Calculated properties

[PET-OMat-S (machine-learned potential)] CsCuZrSe₃ [Cmcm], Br incorporated on the Se sublattice (Br_Se) (6-fold site), 1 in every 18 substituted: substitution energy = -0.2 eV
[DFT-LDA] Al₃NP₂ [Imm2], Ge incorporated on the N sublattice (Ge_N), 1 in every 9 substituted (remark: doubtful: it includes the strain energy of another functional's geometry): substitution energy = 4.5 eV
[DFT-LDA] Nb₂Cr₃Al [R3̄m], In incorporated on the Al sublattice (In_Al), 1 in every 4 substituted (remark: doubtful: it includes the strain energy of another functional's geometry): substitution energy = 1.7 eV
[DFT (PBEsol)] CdSnPSb [P1], Bi incorporated on the Sn sublattice (Bi_Sn), 1 in every 10 substituted (remark: doubtful): substitution energy = 1.0 eV